When InAs (space group F-43m) doped with P to 1.1×10²¹ cm⁻³ (6.25% substitution of As) (periodic dopant array, charge state q = 0, cell fixed to the undoped r2SCAN+rVV10 lattice, no SOC) is calculated with DFT-r2SCAN (remark: not checked against measurements), the zone-folding-corrected conduction-band group velocity relative to the undoped band's, at the Fermi level that one electron per dopant would give is 1, the conduction-band unfolding weight at the nominal Fermi energy for one electron per impurity is 100 %, the site-projected CB weight on P (at the filling level for 1 electron/dopant) is 3.2 % and the host CB weight on the substitution site before doping (at E_F for one electron per dopant) is 2.8 %.
We ran r²SCAN on HSE06 geometries on a germanium substitutional on aluminum in corundum (Al2O3) (charge 0, spin 1/2, about C3 symmetry, nucleus: Ge with 6 O at 1.97 to 2.12 Å, part of the defect and with the most spin) (remark: this charge is never the stable one; the isotropic part lacks core polarization) and found that its isotropic hyperfine coupling A_iso of the ⁷³Ge nucleus is -1591 MHz and its b(⁷³Ge) (hyperfine tensor with A∥ = a + 2b) is -0.62 MHz.
When P at the Cu(111)/TaN(0001) coincidence interface with Ta-terminated WC-type TaN (solute replacing Cu, d = 1.1 Å from the interface plane, solute density 1/0.66 nm⁻², coincidence cell 4:3, twist 30°, ε(TaN) = -0.6%, -0.6%) is calculated with DFT-r2SCAN (remark: not checked against measurements; an idealized interface, with no sites tried inside the TaN), the E_seg relative to a substitutional site in bulk Cu (negative if bound) is -0.81 eV.
We ran HSE06-D3(BJ)//r²SCAN+rVV10 on the reaction Sc(py)2* + 3 F* → Sc vacancy + ScF3(py)2(g) (py = pyridine) at a top Sc atom (originally bonded to 5 F) on ScF3(100) at its fivefold site (1.62 nm² cell) (remark: not checked against measurements; a state may be metastable; the vacancy's form may be peculiar to r2SCAN+rVV10) and found that its desorption energy of the etching product is 5.23 eV.
We ran r²SCAN+rVV10 on Ru(acac)3 on the bare copper (111) surface (molecular adsorption, coverage 0.67 nm⁻²) and found that its deformation energy of the surface is 0.16 eV, its distortion energy of the adsorbate, E_dist,ads is 1.77 eV, its interaction energy between the deformed adsorbate and the deformed surface is -3.15 eV and its nonlocal vdW term of the adsorption energy is -1.21 eV.
When the gas-phase dissociative ionization e⁻ + Sb(SiMe3) → Sb⁺ + SiMe3 + 2 e⁻ is calculated with ωB97M-V//ωB97X-D3(BJ) (remark: not checked against measurements; an atom's spin-orbit lowering may be too small), the thermochemical reaction threshold ΔE(0 K) is 10.98 eV.
When structurally amorphous Ru35Al65 (generated by melt quenching) is calculated with r²SCAN on PBEsol geometries (remark: one sample is partly crystalline; a learned potential made the glass), the g(E_F) is 0.35 states/(eV atom).
When the etch step SF6(g) → 2 F (each on 1 Ti) + SF4 (on 1 Ti), where the SF4 is held only through its F, with no bond from its S to the surface (SF6 breaking its S-F bond) on bare (100) facet of TiN (surface unit cell of 1.16 nm²) is calculated with rev-vdW-DF2//r²SCAN+rVV10 (remark: not checked against measurements), the reaction energy referenced to the separated reactants is -5.64 eV.
When the aqueous equilibrium [Fe(NH3)3(H2O)3]³⁺ + NH3 ⇌ [Fe(NH3)4(H2O)2]³⁺ + H2O is calculated with PBE0-D3(BJ)/SMD//B3LYP-D4 with 12 explicit outer waters (remark: the same calculation in ωB97M-V/SMD missed its lab check; the method's mean absolute error on like measurements is 2.2 log units), the common logarithm of the equilibrium binding constant at 25 °C is 2.1.
When a Ga atom (bonded to 4 O; 3.95 Å from the defect) at an O vacancy (charge +2; the missing O was bonded to 3 In; nearest metals In at 2.1 Å, In at 2.2 Å, In at 2.6 Å, In at 2.7 Å and Zn at 3.6 Å) in amorphous multicomponent oxide with In, Ga and Zn cations in a mole ratio of 3:1:2 is calculated with DFT-r2SCAN (remark: such values missed their lab check; a learned potential made the glass), the ⁷¹Ga C_Q is -18.0 MHz and the quadrupolar asymmetry is 0.08.
When the etch reaction InF3(s) + 2 HI(g) → InFI2(g) + 2 HF(g) of bulk InF3 (R-3c) is calculated with r²SCAN+rVV10, the energy of the overall reaction per atom removed is 1.66 eV.
When SrPd2Sb2 (P4/nmm) (r2SCAN structure) is calculated with PBEsol + Boltzmann transport with a constant relaxation time (remark: the same calculation in r2SCAN missed its lab check on Hall coefficients for a constant mean free path; so anisotropic that a polycrystal's value can lie far from the mean), the ordinary Hall coefficient R_0 at 295 K in a weak field parallel to a (negative for electron-like carriers) is 5.34 ×10⁻¹⁰ m³/C, the ordinary Hall resistivity per unit field ρ_H/B at 295 K for weak B along c (negative for electron-like conduction) is -1.94 ×10⁻¹⁰ m³/C and the 295 K ordinary Hall coeff. (low field, avg. over directions, − for electrons, + for holes) is 2.91 ×10⁻¹⁰ m³/C.
We ran HISS on an iridium interstitial defect in beta-Si3N4 (spin magnetic moments of 0 and 1 μB in charge states -1 and -2, respectively) (remark: one charge is never the lowest (negative U)) and found that its mass-weighted lattice relaxation ΔQ between the -1 and -2 charge states is 8.85 amu^½ Å and its ΔR_max between charge states -1 and -2 is 0.54 Å.
We ran PBE0-D3(BJ)/SMD//B3LYP-D4 on the aqueous cleavage of the Si-N bond of Si(OH)3-N(SiH3)2 (a cluster model of silicon nitride) by HF2⁻ with NH4⁺ (3 further explicit waters, etchant at 1 mol/L, its parts already together, associative path) (remark: this method missed its lab check) and found that its ΔG_PC relative to isolated reactants (T = 25 °C) is -23.0 kJ/mol.
When Al(CH3)3Br* dissociation to Al(CH3)2Br* + CH3* on Al3Ta(110)-Al is calculated with optB88-vdW//rev-vdW-DF2 (remark: this method puts whole depositions too far uphill), the reaction energy with each species adsorbed separately is -0.51 eV.
When a Zn atom (bonded to 5 O; 3.62 Å from the defect) at interstitial H (charge +1; as a hydroxyl; nearest metals Ga at 2.4 Å, Ga at 2.5 Å, In at 2.5 Å, In at 2.6 Å and Zn at 3.3 Å) in amorphous InGaZnO4 is calculated with DFT-r2SCAN (remark: such values missed their lab check; a learned potential made the glass), the ⁶⁷Zn NQCC (C_Q) is -18.2 MHz and the quadrupolar asymmetry is 0.52.